[DFT (r2SCAN)] Fe₂Co₁₃(023̄) slab (space group P1̄): work function = 5.07 eV
[DFT (r2SCAN)] CsCl-type ScAl(211) slab: work function = 3.47 eV
[DFT (r2SCAN)] ZrPd15In4 (space group P4/mmm), (115) surface: work function = 4.68 eV
[DFT (r2SCAN)] Y₃Pd(110) slab (space group Pnma): work function = 3.35 eV
[DFT (r2SCAN)] Th3B2C3 (space group P2/m), (11-1) surface: work function = 2.60 eV
[DFT (r2SCAN)] MnCuGa(112̄0) slab (space group P6₃/mmc): work function = 4.63 eV
[DFT (r2SCAN)] PdCu₃Au₄(103) slab (space group P4/mmm): work function = 4.95 eV
[DFT (r2SCAN)] NiAs-type iron monoantimonide(112̄2) slab (space group P6₃/mmc): work function = 4.54 eV
[DFT (r2SCAN)] Y₃C₂(010) slab (space group C2/m): work function = 2.38 eV
[DFT (r2SCAN)] Th₃Si₂(310) slab (space group P4/mbm): work function = 3.32 eV
[DFT (r2SCAN)] Fe2ReAl (space group Fm-3m), (110) surface: work function = 4.79 eV
[DFT (r2SCAN)] Zr₂CuGeSi₃(041) slab (space group Cmcm): work function = 4.83 eV
[DFT (r2SCAN)] MoMnP(012) slab (space group Pnma): work function = 4.02 eV
[DFT (PBEsol)] RhCu₈(100) slab (space group I4/mmm): work function = 4.67 eV
[DFT (r2SCAN)] Hf₂TcZn(331) slab (space group Fm3̄m): work function = 3.99 eV
[DFT (r2SCAN)] Pd₄InSi(001) slab (space group Pnma): work function = 4.54 eV
[DFT (r2SCAN)] Co₄Ga₃Sn(112̄0) slab (space group R3̄m): work function = 4.64 eV
[DFT (r2SCAN)] MnGaSi(001) slab (space group P4/nmm): work function = 4.80 eV
[DFT (r2SCAN)] ThAlSi₂(101̄1) slab (space group P3̄m1): work function = 3.63 eV
[DFT (r2SCAN)] Y₃Cu(021) slab (space group Pnma): work function = 3.23 eV
[DFT (r2SCAN)] TmPt2B (space group P6222), (10-11) surface: work function = 3.30 eV
[DFT (r2SCAN)] fluorite-type PtAl2 (space group Fm-3m), (111) surface: work function = 4.19 eV
[DFT (PBEsol)] Ti₃Zn₂N(310) slab (space group P4₁32): work function = 4.03 eV
[DFT (r2SCAN)] Li₆AgCd₂(101̄1) slab (space group R3̄m): work function = 3.04 eV
[DFT (r2SCAN)] Fe7Ni5 (space group Cmmm), (061) surface: work function = 4.83 eV
[DFT (r2SCAN)] TbCr4Al8 (space group I4/mmm), (001) surface: work function = 3.75 eV
[DFT (r2SCAN)] Ti₅Rh(130) slab (space group Cmcm): work function = 3.82 eV
[DFT (r2SCAN)] Ti₂CrRh(111) slab (space group Fm3̄m): work function = 3.54 eV
[DFT (r2SCAN)] Zr₅Rh(101) slab (space group Cmcm): work function = 3.89 eV
[DFT (r2SCAN)] TmCoGa3 (space group Pnma), (010) surface: work function = 4.08 eV
[DFT (LDA)] Zr₅Al₃N(213̄2) slab (space group P6₃/mcm): work function = 3.77 eV
[DFT (r2SCAN)] WMo₃(221) slab (space group Fm3̄m): work function = 4.09 eV